First-principles data

| Formula | System | Method | Remark | Result |
|---|---|---|---|---|
| TiO2 with an amorphous structure | reaction Ti-O + NH3 → Ti-NH2 + H-O of one molecule with one Ti-O bond, at one 1.79 Å bond picked for a low product, with the attacked Ti bonded to 5 O, and the leaving O to 2 Ti at an angle of 138° to the bond, in the product | r²SCAN+rVV10 | a learned potential made the glass; other bonds change too; the attacked bond doesn't fully break | Ti···O separation of the attacked centre and the leaving atom 1.97 Å; Ti···N separation of the attacked centre and the guest molecule's N 1.97 Å; N(molecule)–H(transferred) distance 3.44 Å; distance d(O–H) between the leaving and transferred atoms 0.99 Å |
| TiSi2O6 with an amorphous structure | reaction Ti-O + H2O → Ti-OH + H-O of one molecule with one Ti-O bond, at one 1.8 Å bond picked as typical, with the attacked Ti bonded to 5 O, and the leaving O to 1 Si and 1 Ti at an angle of 123° to the bond, with the molecule beside it, before it reacts | r²SCAN+rVV10 | a learned potential made the glass; other bonds change too | Ti···O separation of the attacked centre and the leaving atom 1.82 Å; Ti···O separation of the attacked centre and the guest molecule's O 4.93 Å; O(molecule)–H(transferred) distance 0.98 Å; distance d(O–H) between the leaving and transferred atoms 4.68 Å |
| SrTiO3 with an amorphous structure | reaction Ti-O + H2O → Ti-OH + H-O of one molecule with one Ti-O bond, at one 1.76 Å bond picked for a low transition state, with the attacked Ti bonded to 5 O, and the leaving O to 1 Ti and 2 Sr at angles of 96° and 141° to the bond, with the molecule beside it, before it reacts | r²SCAN+rVV10 | a learned potential made the glass; other bonds change too | Ti···O separation of the attacked centre and the leaving atom 1.78 Å; Ti···O separation of the attacked centre and the guest molecule's O 2.88 Å; O(molecule)–H(transferred) distance 1.00 Å; distance d(O–H) between the leaving and transferred atoms 1.71 Å |